{"compound": "(Nb, Li)-codoped rock-salt MgO (2 Nb and 6 Li replacing Mg, 16 formula units)", "system": "lowest arrangement found, stress-free, space group Fmmm", "method": "PBEsol", "remark": "not checked against measurements", "lowest zone-center optical phonon frequency of the 32-atom cell without LO-TO splitting [cm^-1]": 137, "maximum zone-center optical frequency ω_max for the 32-atom cell excluding LO-TO splitting [cm^-1]": 763}
{"compound": "rutile TiO2 codoped with 3 P_Ti and 1 Li_Ti per 16 f.u.", "system": "lowest in energy of the arrangements tried, cell shape and volume relaxed, space group P1", "method": "PBEsol", "remark": "not checked against measurements; the rutile cell can't hold a distortion that may lower it", "lowest zone-center optical phonon frequency of the 48-atom cell without LO-TO splitting [cm^-1]": 82, "maximum zone-center optical frequency ω_max for the 48-atom cell excluding LO-TO splitting [cm^-1]": 1086}
{"compound": "Zr-site co-substituted BaZrO3 perovskite (1 Mg + 2 Nb, 8-f.u. cell)", "system": "lowest-energy configuration found, relaxed to zero stress, space group P4/m", "method": "PBEsol", "remark": "not checked against measurements", "lowest zone-center optical phonon frequency of the 40-atom cell without LO-TO splitting [cm^-1]": 45, "maximum zone-center optical frequency ω_max for the 40-atom cell excluding LO-TO splitting [cm^-1]": 802}
{"compound": "perovskite BaZrO3 with 1 Al substituting for Zr and 1 H interstitial per 8 formula units", "system": "lowest in energy of the arrangements tried, cell shape and volume relaxed, space group P1", "method": "PBEsol", "remark": "not checked against measurements", "lowest zone-center optical phonon frequency of the 41-atom cell without LO-TO splitting [cm^-1]": 30, "maximum zone-center optical frequency ω_max for the 41-atom cell excluding LO-TO splitting [cm^-1]": 2904}
{"compound": "Sr-deficient perovskite SrHfO3 with 1 Sr-site vacancy and 2 Sr-site Nd per 8 f.u.", "system": "unstressed, most stable arrangement identified, Pm space group", "method": "PBEsol", "remark": "not checked against measurements", "lowest zone-center optical phonon frequency of the 39-atom cell without LO-TO splitting [cm^-1]": 61, "maximum zone-center optical frequency ω_max for the 39-atom cell excluding LO-TO splitting [cm^-1]": 814}
{"compound": "a (101) superlattice of rutile TiO2 and SnO2", "system": "3 and 1 cation planes in turn, stress-free, space group Pc", "method": "PBEsol", "remark": "not checked against measurements; the rutile cell can't hold a distortion that may lower it", "lowest zone-center optical phonon frequency of the 48-atom cell without LO-TO splitting [cm^-1]": 78, "maximum zone-center optical frequency ω_max for the 48-atom cell excluding LO-TO splitting [cm^-1]": 782}
{"compound": "rutile-phase TiO2 with 1 zinc substituted for titanium and 1 interstitial zinc for every 8 formula units", "system": "lowest in energy of the arrangements tried, cell shape and volume relaxed, space group P1", "method": "PBEsol", "remark": "not checked against measurements; functionals give different forms of the rutile cell", "lowest zone-center optical phonon frequency of the 25-atom cell without LO-TO splitting [cm^-1]": 48, "maximum zone-center optical frequency ω_max for the 25-atom cell excluding LO-TO splitting [cm^-1]": 822}
{"compound": "Sr-site co-substituted SrHfO3 perovskite (1 La + 1 Li, 8-f.u. cell)", "system": "unstressed, most stable arrangement identified, Pm space group", "method": "PBEsol", "remark": "not checked against measurements", "lowest zone-center optical phonon frequency of the 40-atom cell without LO-TO splitting [cm^-1]": 60, "maximum zone-center optical frequency ω_max for the 40-atom cell excluding LO-TO splitting [cm^-1]": 808}
{"compound": "perovskite SrZrO3 with 2 K for Sr and 1 O vacancy per 8 formula units", "system": "unstressed, most stable arrangement identified, Pm space group", "method": "PBEsol", "remark": "not checked against measurements", "lowest zone-center optical phonon frequency of the 39-atom cell without LO-TO splitting [cm^-1]": 42, "maximum zone-center optical frequency ω_max for the 39-atom cell excluding LO-TO splitting [cm^-1]": 827}
{"compound": "KTaO3 crystallized in a perovskite lattice", "system": "(110) film at 0% biaxial strain, space group Pm-3m", "method": "PBEsol", "remark": "not checked against measurements", "lowest zone-center optical phonon frequency of the 20-atom cell without LO-TO splitting [cm^-1]": 56, "maximum zone-center optical frequency ω_max for the 20-atom cell excluding LO-TO splitting [cm^-1]": 920}
{"compound": "BaTiO3-based perovskite alloy with 2 Bi on the Ba sublattice and 2 Sc on the Ti sublattice per 8 formula units", "system": "single stress-free SQS cell, Cm", "method": "PBEsol", "remark": "not checked against measurements", "lowest zone-center optical phonon frequency of the 40-atom cell without LO-TO splitting [cm^-1]": 44, "maximum zone-center optical frequency ω_max for the 40-atom cell excluding LO-TO splitting [cm^-1]": 783}